DFT results

Mg2RhTe [Cmcm] / r2SCAN / volume: 21.4 Å³/atom
Ba8Rh3Se [R-3m] / r2SCAN+rVV10 / volume: 43.5 Å³/atom
intermetallic CoZn [P4/mmm, No. 123] / r2SCAN / volume: 12.1 Å³/atom
intermetallic Mn2Ni3Rh3 [Pmmm, No. 47] / r2SCAN / volume: 12.6 Å³/atom
BaDyFe4O7 [P21] / r2SCAN+U / volume: 13.9 Å³/atom
Sr4Cu2Mn3O8Se2 [I4/mmm] / r2SCAN / volume: 14.1 Å³/atom
sodium uranium titanium nitride (Na3U2TiN6) [C2/m, No. 12] / r2SCAN / volume: 13.5 Å³/atom
strontium silver copper oxide (Sr2AgCuO4) [P4/mmm, No. 123] / r2SCAN / volume: 14.0 Å³/atom